First-principles data

PBE predicts that Li6PAs (P-6m2) (+1.5% biaxial strain in the (10-10) plane) has an average volume per atom of 15.9 Å^3/atom. MACE-MPA-0 (machine-learned potential) predicts that W3Zr4MoSi8 (Pm) has a wavenumber of the lowest-lying optical phonon at the Brillouin zone centre (negative if imaginary) of 69.95 cm-1. PBE gives Cs2ClBr (C2/m) (-0.8% biaxial strain in the (001) plane) a longest Br bond length in the first coordination shell of 3.670 Å and a (001) out-of-plane strain of 0.655 %. PBE gives InMn2AlSn2 (P4mm) (spins alternating (001) planes) a unit cell dimension a of 4.296 Å, a cell parameter along the c axis of 6.400 Å, a crystallographic density Dx of 6.878 g cm⁻³ and a ⟨dNN⟩ of 2.748 Å. PET-OMAD-S (machine-learned potential) predicts that trigonal Hf2ZrO6 (P-3m1, no. 164) has an average volume per atom of 10.7 Å^3/atom. PBE gives hexagonal CrSi (P63/mmc, no. 194) (ferromagnetic configuration) a density of states within about 0.4 eV of the Fermi energy of 0.733 states/eV per atom, a spin polarization near the Fermi level of 36.62 % and a largest local magnetic moment (spin contribution) of 1.923 μB. PBEsol gives trigonal Ga6N5P (P3m1, no. 156) a density of states within about 0.4 eV of the Fermi energy of 0.048 states/eV per atom, a polycrystalline shear modulus in the Voigt-Reuss-Hill approximation of 79.88 GPa, a Young's modulus (Voigt–Reuss–Hill average) of 204.8 GPa, an elastic stiffness constant C11 of 265.9 GPa, an elastic stiffness constant C12 of 109.7 GPa and an elastic stiffness constant C13 of 87.21 GPa. PBE gives rhombohedral Zn7S4Se3 (R3m, no. 160) (R3m ordering, 14% unlike pairs) an enthalpy of formation of -0.75 eV atom⁻¹.